DFT results

Crystal; Symmetry; Method; Result
SrPb2Br6; R-3m; r²SCAN+rVV10; "average net Bader charge per Sr atom 1.58 e; average net Bader charge per Pb atom 1.20 e; average net Bader charge per Br atom -0.66 e"
MoFe3Pt12; P4/mmm; DFT-r2SCAN; "average net Bader charge per Mo atom 1.28 e; average net Bader charge per Fe atom 1.04 e; average net Bader charge per Pt atom -0.37 e"
C18H16Cl2N4Pd; P-1; r²SCAN+rVV10; "average net Bader charge per N atom -1.32 e; average net Bader charge per H atom 0.09 e; average net Bader charge per Pd atom 0.74 e; average net Bader charge per C atom 0.23 e; average net Bader charge per Cl atom -0.56 e"
InMg2Y; F-43m; DFT-r2SCAN; "average net Bader charge per Y atom 1.15 e; average net Bader charge per Mg atom 0.70 e; average net Bader charge per In atom -2.55 e"
BeB2C2; Pmmn; DFT-r2SCAN; "average net Bader charge per Be atom 1.68 e; average net Bader charge per B atom 1.91 e; average net Bader charge per C atom -2.75 e"
GaLi2; Cmcm; DFT-r2SCAN; "average net Bader charge per Li atom 0.84 e; average net Bader charge per Ga atom -1.68 e"
Cu3LaCs2F12; R-3m; DFT-r2SCAN; "average net Bader charge per Cs atom 0.94 e; average net Bader charge per La atom 2.41 e; average net Bader charge per Cu atom 1.56 e; average net Bader charge per F atom -0.75 e"
Al6AuTb2Si4; R-3m; DFT-r2SCAN; "average net Bader charge per Tb atom 1.52 e; average net Bader charge per Au atom -4.01 e; average net Bader charge per Al atom 1.86 e; average net Bader charge per Si atom -2.55 e"
C11H14N2O4S; P21; r²SCAN+rVV10; "average net Bader charge per C atom 0.27 e; average net Bader charge per H atom 0.14 e; average net Bader charge per O atom -1.31 e; average net Bader charge per N atom -1.41 e; average net Bader charge per S atom 3.16 e"
La2InSn9; P4/mmm; DFT-r2SCAN; "average net Bader charge per La atom 1.33 e; average net Bader charge per In atom 0.23 e; average net Bader charge per Sn atom -0.32 e"
Fe2Ti3VP6O24; P1; r²SCAN+U; "average net Bader charge per Fe atom 1.57 e; average net Bader charge per Ti atom 2.38 e; average net Bader charge per V atom 2.08 e; average net Bader charge per P atom 3.91 e; average net Bader charge per O atom -1.49 e"
Zn15Ni2La2; R-3m; DFT-r2SCAN; "average net Bader charge per La atom 1.41 e; average net Bader charge per Ni atom -0.30 e; average net Bader charge per Zn atom -0.15 e"